(201)-oriented AlPd surface (P2₁3), outer planes as cut: Pd/Pd/Pd/Al at depths of 0.0/0.4/0.6/0.8 Å by r²SCAN+rVV10//rev-vdW-DF2 (remark: not checked against measurements) => surface energy γ (at mid-range chemical potentials) 2.2 J m⁻²
a free-standing (011) film of 8 cation layers cut from monoclinic (P21/c) ZrO2, with 1 HCl taken up on each face per 38 Å² cell by r²SCAN+rVV10 (remark: not checked against measurements) => surface energy γ (mean of both faces, relative to the crystal and free HCl at 0 K) 0.6 J m⁻², energy measured from the monoclinic (P21/c) bulk and a reservoir of free HCl at 0 K 187.9 meV per cation, adsorption energy per HCl relative to the bare film (negative if favorable) -2.762 eV
WSi₂ (tungsten silicide), (3 2 1̄) face, C11b structure, unreconstructed, vicinal to (110), third lowest-energy edge termination in PBEsol at midway chemical potentials, whose least coordinated atom is W with 5 neighbours, with 1 fewer Si atom per period than the crystal and its terraces would have by r²SCAN+rVV10 on rescaled PBEsol geometries (remark: not checked against measurements) => surface energy γ (chemical potentials midway between the pure elements' limits) 3.3 J m⁻²
a free-standing (110) film of 8 cation layers cut from polar orthorhombic (Pca21) Hf0.5Zr0.5O2, polar axis c, Hf and Zr in alternate planes, in-plane lattice relaxed, with areas as cut, bare by LDA on r²SCAN+rVV10 geometries (remark: not checked against measurements) => surface energy γ (mean of both faces) 1.8 J m⁻², energy above the bulk monoclinic (P21/c) polymorph 555.8 meV per cation, polymorph energy of the bulk from which the slab was cut, measured from the monoclinic (P21/c) bulk 43.9 meV per cation, magnitude of the vacuum-level offset between the two faces 0.00 eV